formula & symmetry & case & functional & result \\
\hline
ScPt7 & Fm-3m & neutral vacancy on the Pt sublattice (V_Pt) (next to 12 Pt), 32-atom cell & MVS & DOS within ~0.4 eV of EF 0.892 states/eV per atom \\
Hf4SnC2Bi & P-6m2 & Ga substituting for Sn, 1 in 4 & hybrid DFT (HSE06) & DOS within ~0.4 eV of EF 0.321 states/eV per atom \\
Fe2CoGaC & P2/m & substitutional Hg on the Ga site (Hg_Ga), 1 in 6 & DFT (r2SCAN) & DOS within ~0.4 eV of EF 0.605 states/eV per atom; spin polarization near the Fermi level -44.39 %; total magnetic moment per cell 32.26 Bohr magnetons; maximum local spin moment 2.286 Bohr magnetons \\
TaNb6MoC4 & P3m1 & neutral vacancy on the Mo sublattice (V_Mo), 48-atom cell & hybrid DFT (HSE06) & DOS within ~0.4 eV of EF 0.297 states/eV per atom \\